crystal & case & method & remark & log10 of the desorption rate constant in s⁻¹ (200 °C) & log10 of the desorption rate constant in s⁻¹ (300 °C) & log10 of the desorption rate constant in s⁻¹ (400 °C) \\
\hline
CH$_2$NH* on Mo(110) & - & detailed balance with unit sticking on rev-vdW-DF2 & this method missed its lab check on binding energies & -10.5 & -5.6 & -2.2 \\
Al(Me-amd)(CH3)2 adsorbed on Al/Co-terminated CoAl(110) & Me-amd: N,N'-dimethylacetamidinate & detailed balance with unit sticking on optB88-vdW//rev-vdW-DF2 & the same calculation in rev-vdW-DF2 missed its lab check on binding energies; a bond is so stretched that an adsorbate may be little more than its pieces & 0.9 & 4.3 & 6.6 \\
CoCp2 adsorbed on Co(0001) & - & detailed balance with unit sticking on optB88-vdW//rev-vdW-DF2 & the same calculation in rev-vdW-DF2 missed its lab check on binding energies & 3.3 & 5.7 & 7.4 \\
TiCpCl3 adsorbed on Si-terminated C49-TiSi2(021) (axes a < c < b) & - & detailed balance with unit sticking on rev-vdW-DF2 & this method missed its lab check on binding energies & 12.5 & 13.3 & 13.8 \\
adsorbed CH$_3$C(O)CHCCH$_2$ on Si-terminated NiSi$_2$(111) & - & detailed balance with unit sticking on RPBE//rev-vdW-DF2 & the same calculation in rev-vdW-DF2 missed its lab check on binding energies & 4.6 & 7.3 & 9.2 \\
Si(CH$_3$)$_3$(OC(CF$_3$)(CHC(CF$_3$)(O)))(ads) on Cu(111) & - & detailed balance with unit sticking on optB88-vdW//rev-vdW-DF2 & the same calculation in rev-vdW-DF2 missed its lab check on binding energies & 9.1 & 10.9 & 12.2 \\
C6H6 adsorbed on Ir(211) & - & detailed balance with unit sticking on rev-vdW-DF2 & this method missed its lab check on binding energies & -10.5 & -5.6 & -2.2 \\
CH$_2$CHCHCH$_2$(ads) on Al-terminated CuAl$_2$(001), θ phase & - & detailed balance with unit sticking on RPBE//rev-vdW-DF2 & the same calculation in rev-vdW-DF2 missed its lab check on binding energies & 9.3 & 11.0 & 12.1 \\
cyclic fragment cyclo[CH(SiCl$_3$)CHCHCHCH] on the Si-terminated IrSi(011) slab (cell axes b < a < c) & - & detailed balance with unit sticking on r²SCAN+rVV10//rev-vdW-DF2 & the same calculation in rev-vdW-DF2 missed its lab check on binding energies & -3.5 & 0.5 & 3.2 \\
Zr(N(CH3)2)4 adsorbed on Si-terminated ZrSi2(021) (axes c < a < b) & - & detailed balance with unit sticking on optB88-vdW//rev-vdW-DF2 & the same calculation in rev-vdW-DF2 missed its lab check on binding energies & -0.3 & 3.8 & 6.7 \\
SiBr3Cl adsorbed on Si-terminated TiSi(210) (axes b < c < a) & - & detailed balance with unit sticking on rev-vdW-DF2 & this method missed its lab check on binding energies & 9.5 & 10.7 & 11.5 \\
HF on the silicon-terminated PtSi(011) surface, Miller index referred to axes b < a < c & - & detailed balance with unit sticking on optB88-vdW//rev-vdW-DF2 & the same calculation in rev-vdW-DF2 missed its lab check on binding energies & 11.4 & 11.7 & 11.9 \\
WCl$_6$* on W(110) & - & detailed balance with unit sticking on rev-vdW-DF2 & this method missed its lab check on binding energies; some starts fell apart, so it may be short-lived & -17.0 & -11.4 & -7.4 \\
N$_2$H$_4$ adsorbed on the nitrogen-terminated (10$\bar{1}$1) face of epsilon-phase TaN & - & detailed balance with unit sticking on rev-vdW-DF2 & this method missed its lab check on binding energies & -3.4 & 0.2 & 2.7 \\
PF3 adsorbed on Al/Ir-terminated IrAl(110) & - & detailed balance with unit sticking on r²SCAN+rVV10//rev-vdW-DF2 & the same calculation in rev-vdW-DF2 missed its lab check on binding energies & -8.5 & -4.2 & -1.1 \\
SiClI$_3$ on CsCl-structured RuSi(110), mixed Ru/Si termination & - & detailed balance with unit sticking on rev-vdW-DF2 & this method missed its lab check on binding energies; some starts fell apart, so it may be short-lived & 4.8 & 6.9 & 8.3 \\
CH2NH adsorbed on Si-terminated NbSi2(10-12) & - & detailed balance with unit sticking on optB88-vdW//rev-vdW-DF2 & the same calculation in rev-vdW-DF2 missed its lab check on binding energies & -1.2 & 2.1 & 4.4 \\
Cl/HfSi(210) (adatom, Si-terminated surface, b < c < a) & - & detailed balance with unit sticking on rev-vdW-DF2 & this method missed its lab check on binding energies & -28.6 & -21.1 & -15.9 \\
CH$_3$ adsorbed on the Co/Si-terminated CoSi(100) surface & - & detailed balance with unit sticking on RPBE//rev-vdW-DF2 & the same calculation in rev-vdW-DF2 missed its lab check on binding energies & -1.1 & 1.9 & 4.1 \\
CH$_3$CCH adsorbed on the Al/Sc-terminated Al$_3$Sc(111) surface & - & detailed balance with unit sticking on rev-vdW-DF2 & this method missed its lab check on binding energies & -5.9 & -1.9 & 0.8 \\
CHCCCH* on Ru(10$\bar{1}$5) & - & detailed balance with unit sticking on optB88-vdW//rev-vdW-DF2 & the same calculation in rev-vdW-DF2 missed its lab check on binding energies & -31.3 & -22.7 & -16.7 \\
Al(N(CH$_3$)$_2$)2Cl(ads) on aluminum-terminated γ-TiAl(110) & - & detailed balance with unit sticking on rev-vdW-DF2 & this method missed its lab check on binding energies & -9.5 & -4.4 & -0.9 \\
HfCl$_4$ adsorbed on the Hf/N-terminated HfN(100) surface & - & detailed balance with unit sticking on RPBE//rev-vdW-DF2 & the same calculation in rev-vdW-DF2 missed its lab check on binding energies; the program warned about an electronic state & -8.4 & -3.9 & -0.7 \\
Si-terminated hexagonal MoSi$_2$(10$\bar{1}$1) with adsorbed MoOCl$_3$ & - & detailed balance with unit sticking on rev-vdW-DF2 & this method missed its lab check on binding energies; some starts fell apart, so it may be short-lived & -13.3 & -7.7 & -3.7 \\